Calculated properties

Cl atom elimination from SFCl upon gas-phase electron capture to leave the SF⁻ anion / r²SCAN-D4//ωB97X-D3(BJ) (remark: not checked against measurements) / thermodynamic energy threshold E_thr at 0 K 0.73 eV
electron-impact ion-pair formation from gas-phase InBr3(C2H4) producing InBr3⁻ and C2H4⁺ / CCSD(T)//ωB97X-D3(BJ) (remark: not checked against measurements) / thermodynamic energy threshold E_thr at 0 K 8.54 eV
the gas-phase ion-pair formation e⁻ + CoOF → CoF⁺ + O⁻ + e⁻ / CCSD(T)//ωB97X-D3(BJ) (remark: not checked against measurements; some of this molecule's thresholds have a large triples correction) / thermodynamic energy threshold E_thr at 0 K 11.91 eV
GaCl(OH)⁺ + OH⁻ channel in the electron-impact ion-pair dissociation of gas-phase GaCl(OH)2 / B2GP-PLYP-D3(BJ)//ωB97X-D3(BJ) (remark: not checked against measurements) / thermodynamic energy threshold E_thr at 0 K 10.50 eV
the gas-phase ion-pair formation e⁻ + YCl3(OH2) → YCl3⁻ + H2O⁺ + e⁻ / ωB97M-V//ωB97X-D3(BJ) (remark: not checked against measurements) / thermodynamic energy threshold E_thr at 0 K 12.21 eV
gas-phase dissociative ionization e⁻ + AlMe(OEt) → Al(OEt)⁺ + CH3 + 2 e⁻ / r²SCAN-D4//ωB97X-D3(BJ) (remark: not checked against measurements) / thermodynamic energy threshold E_thr at 0 K 9.88 eV
gas-phase electron-impact dissociative ionization e + C3F3 → CFCCF⁺ + F + 2e, parent molecule: trifluoropropargyl radical / PBE0-D3(BJ)//ωB97X-D3(BJ) (remark: not checked against measurements) / thermodynamic energy threshold E_thr at 0 K 13.60 eV
gas-phase dissociative ionization e⁻ + BMe2(NCO) → BMe2⁺ + NCO + 2 e⁻ / PBE0-D3(BJ)//ωB97X-D3(BJ) (remark: not checked against measurements) / thermodynamic energy threshold E_thr at 0 K 11.86 eV